DFT results

Within r2SCAN+U, Ca2EuP2 (P-3m1, No. 164) is found to have a mean spins with what they induce (Eu) of 6.98 μB.

Within DFT (r2SCAN), Mn4MoRu (F-43m, No. 216) is found to have a mean spins with what they induce (Mn) of 2.5 μB.

Within r2SCAN+U, Cs3MnF7 (P4/mbm) is found to have a mean spins with what they induce (Mn) of 3 μB.

VNiSb (P4/nmm) was studied in DFT (r2SCAN) (remark: With all its spins parallel, the crystal lies 131 meV per spin above this order in r2SCAN, which is far less than in the model. So its spins don't follow the model, and none of these values can be relied on), where its mean spins with what they induce (V) equals 1.7 μB.

Mn2P2Ra (I4/mmm, No. 139) was studied in DFT (r2SCAN), where its mean spins with what they induce (Mn) equals 4.35 μB.

TlSr3NiO6 (C2/c) was studied in r2SCAN+U, where its mean spins with what they induce (Ni) equals 1 μB.

Within DFT (r2SCAN), CsIrO8P2 (C2/m, No. 12) is found to have a mean spins with what they induce (Ir) of 2 μB.

CaIrO5Zn (C2/c, No. 15) was studied in DFT (r2SCAN), where its mean spins with what they induce (Ir) equals 2.72 μB.

Within r2SCAN+U+rVV10, BaCl6Mn (C2/c, No. 15) is found to have a mean spins with what they induce (Mn) of 3 μB.

Cl6TcTl2 (Fm-3m, No. 225) was studied in r2SCAN+rVV10, where its mean spins with what they induce (Tc) equals 3 μB.

Within r2SCAN+U, Ca2CuO6Te (P2_1/c, No. 14) is found to have a mean spins with what they induce (Cu) of 1 μB.

MoPdV2 (P4/mmm, No. 123) was studied in DFT (r2SCAN), where its mean spins with what they induce (V) equals 0.80 μB.

Within DFT (r2SCAN), F12KNa4Pd3 (Im-3, No. 204) is found to have a mean spins with what they induce (Pd) of 0.33 μB.

Within r2SCAN+U, CrSbF4 (Pmn21) is found to have a mean spins with what they induce (Cr) of 3 μB.

Within r2SCAN+U, CoNa3O3 (P-1, No. 2) is found to have a mean spins with what they induce (Co) of 4 μB.

Within DFT (r2SCAN), CCoZr3 (Cmcm, No. 63) is found to have a mean spins with what they induce (Co) of 0.75 μB.